* HfSr2O4 (space group Pbam), substitutional barium impurity at the strontium site, 1 in 8: DFT (PBE) energy of substitution 0.78 eV